| formula | method | remark | Eth (thermochemical, 0 K) [eV] |
|---|---|---|---|
| gas-phase electron-impact dissociative ionization e + PdCl2 → PdCl⁺ + Cl + 2e | PBE0-D3(BJ)//ωB97X-D3(BJ) | not checked against measurements | 12.04 |
| gas-phase dissociative electron attachment e⁻ + Si(NMe2)3(OMe) → Si(NMe2)2(OMe)⁻ + NMe2 | PBE0-D3(BJ)//ωB97X-D3(BJ) | not checked against measurements | 3.09 |
| the gas-phase dissociative electron attachment e⁻ + CuHF → CuF + H⁻ | r2SCAN-D4//ωB97X-D3(BJ) | not checked against measurements | 1.45 |
| the gas-phase dissociative ionization e⁻ + MoO2ClI → MoO2Cl + I⁺ + 2 e⁻ | PBE0-D3(BJ)//ωB97X-D3(BJ) | not checked against measurements; includes a large, rough spin-orbit shift | 13.26 |
| the gas-phase ion-pair formation e⁻ + GeCl3(OSiH3) → GeCl2(OSiH3)⁺ + Cl⁻ + e⁻ | PBE0-D3(BJ)//ωB97X-D3(BJ) | not checked against measurements | 8.42 |
| fragmentation of an isolated CoF(CO)2 molecule into CoF(CO)⁻ and CO upon electron attachment | B2GP-PLYP-D3(BJ)//ωB97X-D3(BJ) | not checked against measurements; spin-contaminated | -0.25 |
| gas-phase dissociative ionization e⁻ + Zn(allyl)Me → Zn(allyl) + CH3⁺ + 2 e⁻ | ωB97M-V//ωB97X-D3(BJ) | not checked against measurements | 12.81 |
| gas-phase dissociative ionization e⁻ + Al(iBu) → Al⁺ + iBu + 2 e⁻ | r2SCAN-D4//ωB97X-D3(BJ) | not checked against measurements | 8.70 |
| gas-phase dissociative electron attachment e⁻ + MoCpMe2 → MoMe2⁻ + Cp | B2GP-PLYP-D3(BJ)//ωB97X-D3(BJ) | not checked against measurements; a ground state's spin is unsure | 2.98 |
| gas-phase electron-impact dissociative ionization e + CHClI → CHCl⁺ + I + 2e | r2SCAN-D4//ωB97X-D3(BJ) | not checked against measurements | 11.60 |
| gas-phase ion-pair formation e⁻ + Si(NMe2)2(NEtMe) → Si(NMe2)(NEtMe)⁺ + NMe2⁻ + e⁻ | ωB97M-V//ωB97X-D3(BJ) | not checked against measurements | 8.85 |
| electron-impact fragmentation of ZrCl3I gas into the cation ZrCl3⁺ and the atomic anion I⁻ | B2GP-PLYP-D3(BJ)//ωB97X-D3(BJ) | not checked against measurements | 8.47 |